Calculated properties

Calculations on the (2 1 1) face of orthorhombic BaPdBi in Pnma, No. 62 with DFT-PBEsol yield a work function of 3.21 eV.

With DD-r²SCANH with spin-orbit coupling, we obtain for monoclinic Cu2In2SeS3 in C2, No. 5 a theoretical band gap of 0.93 eV. In experiments on CuInS1.5Se0.5 (alloy, I-42d), the band gap is 1.3 eV (film, spray pyrolysis).

Calculations on the (30-32) face of hexagonal Sc2TaB6 in P6/mmm, No. 191 with r²SCAN+rVV10 yield a surface energy of 3.42 J/m2.

Calculations on tetragonal Ba24RhSn7O40 in I-4, No. 82 with DFT (r2SCAN) yield a largest atomic moment of 1.35 μB and a magnetisation of 0.03 T.